First-principles data

[r²SCAN] H diffusion along the coincidence interface of Ru(0001) with O-terminated α-quartz SiO2(0001), 13:4 coincidence cell, rotation angle 13.9°, SiO2 strained by -0.9% and -0.9% (remark: this method missed its lab check; an idealized interface): relative stability of substitutional H (energy above the lowest-energy H state there) = 1.25 eV